Calculated properties

## trisilylamine adsorbed on α-cristobalite SiO2(101) with 4.9 F per nm², associative (non-dissociative) adsorption at 0.61 nm⁻²
r2SCAN+rVV10 results
slab deformation energy: 0.00 eV
deformation energy of the adsorbate: 0.01 eV
interaction energy of adsorbate and substrate frozen in their adsorbed geometries: -0.42 eV
nonlocal dispersion contribution to the adsorption energy: -0.27 eV

## antiparallel GaSe-type InS/SnSe₂ heterobilayer (InS on top) in AbC/BaaB stacking, sites labeled bottom to top, uppercase for anions and lowercase for cations, strained to the same lattice parameter
HSE06-D3(BJ) on r2SCAN+rVV10 geometries results
remark: not checked against measurements
electrostatic potential jump from the vacuum below to the vacuum above: -18.4 mV

## amorphous In-Ga oxide (In:Ga = 3:1), In atom (neighbours O at 2.07, 2.09, 2.11 and 2.12 Å; nearest metal In at 3.11 Å; 2.48 Å from the defect) at an O vacancy (charge +2; the missing O was bonded to 3 In; nearest metals In at 2.5 Å, In at 2.6 Å, In at 2.9 Å, Ga at 3.1 Å and In at 3.2 Å)
r²SCAN results
remark: not checked against measurements; a learned potential made the glass; includes a lasting rearrangement of the glass; without the cell's charged background, about 0.2 eV higher per unit of positive charge; with the core hole its sign may differ
In 1s XPS binding energy shift (initial-state approximation) referenced to the mean of all In sites in the defect-free film: 0.80 eV
initial-state In 1s core-level shift (CLS) from the same atom's binding energy in the pristine structure: 0.52 eV

## periclase (MgO), Hg on the Mg site, total magnetic moment 0 μB for q = 0 and 1 μB for q = -1
HSE06 results
remark: such values missed their lab check
PL FWHM (0 K, hole capture, initial charge -1): 0.73 eV

## amorphous ternary oxide containing indium and gallium in a mole ratio of 2 to 1, In atom (bonded to 6 O; 2.54 Å from the defect) at interstitial H (charge -1; as a hydroxyl; nearest metals In at 2.4 Å, In at 2.5 Å, In at 2.5 Å, In at 2.9 Å and Ga at 3.2 Å)
r²SCAN results
remark: not checked against measurements; a learned potential made the glass; it may ionize in a larger cell; metals trap two of the electrons, and in HSE06 such forms are almost never as stable as charge +1; includes a lasting rearrangement of the glass; without the cell's charged background, about 0.2 eV higher per unit of positive charge; with the core hole its sign may differ
In 1s XPS binding energy shift (initial-state approximation) referenced to the mean of all In sites in the defect-free film: 0.07 eV
initial-state In 1s core-level shift (CLS) from the same atom's binding energy in the pristine structure: -0.14 eV

## w-AlN, Ti-H pair (Ti_Al–Hᵢ), μ_tot(q = +2) = 0 μB, μ_tot(q = +1) = 1 μB, q = +1 in a metastable atomic configuration
r2SCAN + one-dimensional multiphonon theory with HSE06 coupling results
remark: one charge is never the lowest (negative U); the pair isn't bound at some charges; from an extrapolated curve; other routes probably dominate; depends on where the coupling is taken; such values missed their lab check badly, and real capture can be far faster
direct nonradiative multiphonon electron capture cross section at T = 300 K, initial charge state +2: 9.2e-18 cm²

## gaseous NbCl5(NHMe2), name: pentachloro(dimethylamine)niobium
binary-encounter-Bethe (BEB) theory on Hartree-Fock orbitals with an ωB97M-V threshold results
remark: not checked against measurements
total cross section for ionization by electron impact at 12 eV: 0.181 Å²
total cross section for ionization by electron impact at 15 eV: 2.39 Å²
total cross section for ionization by electron impact at 20 eV: 8.51 Å²
total cross section for ionization by electron impact at 30 eV: 17.1 Å²
total cross section for ionization by electron impact at 50 eV: 24.4 Å²
total cross section for ionization by electron impact at 70 eV: 26.0 Å²

## SiO₂ with an underlying Si₃N₄ layer, O atom (bonded to 2 Si at 1.63 to 1.70 Å with an angle of 132°; 1.6 Å from the defect's centre; 0.7 Å into the amorphous Si3N4 from the interface) at a regular Si atom (as a self-trapping site) (charge -2; 1.0 Å into the amorphous Si3N4 from the interface) in a stack
PBEsol ΔSCF on HSE06 geometries results
remark: atoms' shifts narrowly missed their lab check; one small model of the interface; a lower structure may be missing
O 1s chemical shift relative to the same atom in the absence of the defect: -1.77 eV
O 1s ΔBE, initial-state part (with defect minus without, same atom): -1.64 eV
final-state (screening) contribution to the O 1s binding energy shift relative to the same atom in the defect-free structure: -0.13 eV

## Si₃Ge (P-4m2) doped with aluminum to 1.9×10²⁰ cm⁻³ (0.521% of the silicon sites), ordered (non-random) alloy, ordered array of neutral dopants, site adjacent to 2 Si and 2 Ge atoms, undoped-host r2SCAN cell, site point group C2v, SOC off
r²SCAN results
remark: not checked against measurements; another form is close in energy, and other methods may prefer it
depth of E_F below the valence-band edge for rigid undoped-host bands with the same hole count: 0.124 eV
DOS(E_F) of the pristine host under equivalent rigid-band hole doping: 2.6e+21 per eV per cm³

## Pca2₁ ZrO₂ with La on 6.25% and Ta on 6.25% of the cation sites, ε = +2% (biaxial), (001) film, Zr₂₈La₂Ta₂O₆₄ SQS supercell, uniform P reversal, spacer and polar layers trading places
r²SCAN results
remark: not checked against measurements
end-point energy difference of the switching path (final minus initial) at fixed dopant arrangement: -3.5 meV per formula unit
P_sp (half the switching charge along c): 38.2 μC cm⁻²

## monoclinic ZrO₂, Re on the Zr site, charge +3, atom: Zr with 7 O at 2.04 to 2.31 Å, 4.0 Å from the defect
r2SCAN ΔSCF results
remark: such values missed their lab check, which had only other elements
ΔE_B(Zr 3d) relative to the perfect crystal: 0.68 eV
initial-state term of ΔE_B(Zr 3d) (defective minus perfect crystal): 0.69 eV
final-state term of the Zr 3d CLS (referenced to the defect-free bulk): -0.01 eV

## ordered Hf₀.₅Zr₀.₅O₂ (Pc, No. 7), Ta-H pair (Ta_Hf–Hᵢ), polar orthorhombic phase, Hf and Zr in alternate (001) planes, charge -1, spin 1/2, about C1 symmetry, nucleus: Hf with 7 O at 2.09 to 2.33 Å and 1 H at 2.44 Å, 3.43 Å from the atom with the most spin
r2SCAN on HSE06 geometries results
remark: hardly checked against measurements for such a metal; the isotropic part lacks core polarization
isotropic component of the ¹⁷⁷Hf hyperfine tensor: -1.98 MHz
axial part (A∥ − A_iso)/2 of the ¹⁷⁷Hf hyperfine tensor: 1.74 MHz

## aminated monoclinic HfO2(001), with 3.8 bridging NH2 and 3.8 bridging OH per nm², band of the rock of NH2 bonded to two Hf (one mode per cell) at the reacting site after the step N-H* + MoO2Cl2 → N-MoO2Cl* + HCl, 1.1 nm² cell
rev-vdW-DF2 results
remark: such values missed their lab check in r2SCAN+rVV10; the product may have lower forms
harm. freq.: 564 cm⁻¹

## clean Cu(110) surface after addition of 8.4 N/nm², recoil ejection of N from the surface, 6.308 eV primary knock-on atom N in the topmost position, 4 N–Cu bonds to the slab, directed along the normal toward vacuum, 0.72 nm² cell, 0 K, one simulation
r2SCAN molecular dynamics results
PE gain (t = 5.92 fs): 0.97 eV
PE gain (t = 12.81 fs): 2.87 eV
PE gain (t = 20.25 fs): 4.23 eV
PE gain (t = 32.56 fs): 4.81 eV
PE gain (t = 47.75 fs): 5.16 eV
PE gain (t = 64.55 fs): 5.47 eV

## isolated Cu_ad on Ni(111) (biaxial tension, ε = 1.5%)
transition-state theory on RPBE results
remark: not checked against measurements; only a scale, as the barrier is under 3 kT
k_hop per path along the easiest direction (T = 25 °C): 1.2e+11 s⁻¹
k_hop per path along the easiest direction (T = 100 °C): 2.1e+11 s⁻¹
k_hop per path along the easiest direction (T = 250 °C): 3.8e+11 s⁻¹
k_hop per path along the easiest direction (T = 400 °C): 5.4e+11 s⁻¹

## amorphous In₂O₃ containing an O_i defect, where, in charge state 0, a peroxide bond joins an O with 2.15 and 2.40 Å bonds to In and an O with 2.20, 2.23 and 2.26 Å bonds to In
HSE06 results
remark: a learned potential made the glass; not checked against measurements, and a related check on crystals missed; the RPA puts such levels lower in energy; one site in one model
(2−/0) defect level below the bottom of the conduction band: 0.50 eV

## F⁻-mediated splitting of Ti(OH)₃-OTi(OH)₃ (TiO₂ model cluster) at its Ti–O bond under aqueous conditions, 4 additional explicit water molecules, 1 M etchant, pathway in which the metal first binds the incoming group
r2SCAN-D4/SMD//B3LYP-D4 results
remark: this method missed its lab check; includes the metal's uptake of water; the metal may hold too few waters; forms with a further bridge, which can be much lower, were left out
Gibbs energy change ΔG for forming the prereaction complex from the separated reactants at 25 °C: -10.3 kJ/mol
free energy of the Ti–F bond-forming transition state TS1 relative to the isolated reactants at 25 °C: -1.8 kJ/mol
Gibbs energy with respect to the infinitely separated reactants of the intermediate with the bond intact and a new group other than water coordinated to the metal at 25 °C: -23.8 kJ/mol
Gibbs energy at 25 °C of the second transition state, where the titanium–oxygen bond breaks, referenced to infinitely separated reactants: 15.8 kJ/mol
ΔG_PC relative to isolated reactants (T = 25 °C): -2.6 kJ/mol

## cyclo[CH₂CH₂CH₂CH₂CH₂CH₂]_ads → cyclo[CH₂CH₂CH₂CH₂CH₂CH]_ads + H_ads at the iridium (100) surface
harmonic transition-state theory on RPBE//rev-vdW-DF2 results
log10(k_rev/s⁻¹) at 300 °C, per site at unit coverages: 8.3
log10 of the reactive sticking coefficient at 300 °C: -10.0

## layered hexagonal GaN alloyed with Zn and Ti (8.33% and 8.33% of the cation sublattice, respectively), flat layers imposed, ε_xx = ε_yy = 0% referred to the wurtzite phase's (0001) plane, one SQS realization, Ga₄₀Zn₄Ti₄N₄₈
PBEsol results
remark: not checked against measurements
energy relative to the wurtzite film: 441.0 meV per formula unit

## N/InP(110) with 2.7 N atoms nm⁻² adsorbed on the originally clean surface, cell area 1.47 nm²
RPBE//r2SCAN+rVV10 results
remark: a rebuilt layer, which a real surface needn't reach; r2SCAN+rVV10 missed its lab check on level shifts
ΔV_vac relative to the unmodified surface, referenced to the bulk-like potential in the slab interior: -0.29 eV

## (100) facet of LiF, ligand transfer F* + SiI(CH3)3 → I* + SiF(CH3)3, which hands I to a top Li atom (originally bonded to 5 F), cell area 1.18 nm²
RPBE//r2SCAN+rVV10 results
remark: r2SCAN+rVV10 missed its lab check on barriers
barrier height measured from the adsorbed state: 1.56 eV
transition state energy with respect to the separated reactants: 1.87 eV
activation energy of the reverse reaction, measured from the adsorbed products: 0.92 eV

## the reaction SiHCl3* → SiHCl2* + Cl* on Si-terminated PtSi(011) (axes b < a < c) precovered with 6.3 Cl per nm², 1.58 nm² cell
rev-vdW-DF2 results
remark: this method missed its lab check on clean surfaces' barriers; the barrier may be too high, as the path starts above the reactants' lowest state; the surface itself rearranges; the clean surface's value is doubtful; it binds differently on the clean surface
coverage-induced shift of the transition-state energy from its clean-surface value, both relative to the gas phase: 1.89 eV

## MoSe₂ (2H polytype, P63/mmc) containing 6.7×10²⁰ O atoms per cm³ on 2.08% of its Se lattice sites, layered bulk crystal, periodically repeated neutral dopants, lattice parameters fixed at the undoped r2SCAN+rVV10 values
r2SCAN+rVV10 results
remark: not checked against measurements
direction-averaged linear strain of the lattice at zero stress: -0.196 %
fractional change in the c lattice constant if the supercell were relaxed: 0.182 %
linear strain transverse to c on releasing the cell constraint: -0.385 %
linear lattice strain per unit dopant concentration: -2.91 Å3
computed ΔE_g from dopant-induced strain only: 0.016 eV

## Si₂H₆ on Si-terminated tetragonal WSi₂(112) with 8.0 preadsorbed Cl atoms per nm², A = 1.24 nm²
rev-vdW-DF2 results
remark: the surface itself rearranges; the layer has a lower arrangement that the search missed; may include a further rebuilding of the surface
net QTAIM charge on the adsorbate: 0.01 e
ΔWF on adsorption: 0.02 eV
maximum harmonic vibrational wavenumber of the adsorbate: 2172 cm⁻¹

## amorphous-phase HfAl₂O₅, reaction Hf-O + NH3 → Hf-NH2 + H-O of one molecule with one Hf-O bond, cleavage of one 1.95 Å bond chosen for a low-lying transition state, between an attacked Hf bonded to 6 O and a leaving O bonded to 1 Al and 1 Hf with a bond angle of 161°
r2SCAN+rVV10 results
remark: barely checked against measurements; a learned potential made the glass; other bonds change too; probably about 0.2 eV too low, to judge by coupled cluster on molecules; the search is unsure in glasses with a metal; the attacked bond doesn't fully break; includes a lasting rearrangement of the glass
relative TS energy ΔE_TS (w.r.t. the gas-phase reactant and guest-free glass): 0.77 eV

## aqueous conversion of [Cu(C6H15NO3)(H2O)]²⁺ (trigonal bipyramidal, doublet, ligand bound by 3 alcohol OH and 1 amine N, protonated at coordinated alcohol O ×3) to [Cu(C6H15NO3)(H2O)2]²⁺ (octahedral, doublet, ligand bound by 3 alcohol OH and 1 amine N, protonated at coordinated alcohol O ×3), balanced by liquid water; ligand, in any protonation state: triethanolamine
ωB97M-V/SMD//B3LYP-D4 with 12 explicit outer waters and a learned potential's vibrations results
remark: not checked against measurements; unsure by about 10 kJ/mol
standard Gibbs energy change at 25 °C: 1.0 kJ/mol

## As vacancy near the heterointerface of In₀.₅Ga₀.₅As grown pseudomorphically on InP(001), at a depth of 0.8 Å in the In₀.₅Ga₀.₅As from interface 1, with 1 Ga + 3 In as nearest neighbors
HSE06 results
remark: one site in one model; one charge is only metastable; this method missed its lab check
(+3/+1) charge transition level above the VBM of InP: 0.19 eV
thermodynamic transition level (+3/+1), energy below the conduction band edge of InP: 1.13 eV
(+2/+1) charge transition level above the VBM of In₀.₅Ga₀.₅As: -0.50 eV
thermodynamic transition level (+2/+1), energy below the conduction band edge of In₀.₅Ga₀.₅As: 1.02 eV
(+2/+1) charge transition level above the VBM of InP: -0.04 eV
thermodynamic transition level (+2/+1), energy below the conduction band edge of InP: 1.36 eV

## P6_3mc ZnO with a substitutional Y_Zn concentration of 5.9×10²⁰ cm⁻³ (1.39% of Zn sites), periodic charge-neutral doping, pristine r2SCAN lattice constants, SOC not included
LAK on r2SCAN geometries results
remark: the same calculation in HSE06 missed its lab check
band-filling shift of the absorption edge for as many electrons in the rigid bands of the dopant-free host: 0.923 eV
rigid-band electron optical effective mass of the undoped host at equal carrier density: 0.398 mₑ
unscreened plasma energy of the undoped host in the rigid-band approximation at the same electron concentration: 1.43 eV

## bare Pt(111) substrate, ordered monolayer of the thiol C7H8S (R-SH → RS* + ½ H2, R = benzyl), 1-molecule cell, 3.75 molecules/nm²
r2SCAN+rVV10 on rev-vdW-DF2 geometries results
remark: this kind of calculation missed its lab check; such changes were mostly too negative
coating-induced work function change: -2.03 eV

## clean Si(111)-2×2 with adatoms, band of the Si-Si stretch of SiH bonded to two Cl and Si (mixed with the symmetric Si-Cl stretch of Cl bonded to Si; motion of the slab's own bonds; one mode per cell) at the reacting site after the step SiH2Cl2(g) → SiHCl2* + H* (at an adatom and the nearest rest atom (bare Si and bare Si)), 1.5 nm² cell
PBEsol results
remark: not checked against measurements; the product may have lower forms; less sure, as it couples to atoms that were held
infrared intensity per cell for polarization perpendicular to the surface: 16 km/mol

## amorphous In-Ga-Zn oxide (In:Ga:Zn = 1:4:1), O atom (of a hydroxyl; neighbours Zn at 1.90 Å (which has 4 O), Zn at 1.95 Å (4 O), Ga at 2.26 Å (5 O); H at 1.005 Å; 1.01 Å from the defect) at interstitial H (charge +1; as a hydroxyl; nearest metals Ga at 2.3 Å, Zn at 2.4 Å, Zn at 2.4 Å, Ga at 2.7 Å and Ga at 3.0 Å)
HSE06 on r2SCAN geometries results
remark: such values missed their lab check; a learned potential made the glass
¹⁷O quadrupolar coupling constant C_Q: -4.13 MHz
η_Q: 0.56

## O₂ as a molecular interstitial in an amorphous oxide with cation composition Ga:Zn = 5:1, next to a void, where at charge 0 it settles as molecular O₂ in the triplet state, both O atoms lacking bonds to metal cations
HSE06 results
remark: a learned potential made the glass; not checked against measurements, and a related check on crystals missed; one site in one model
U_eff: 0.00 eV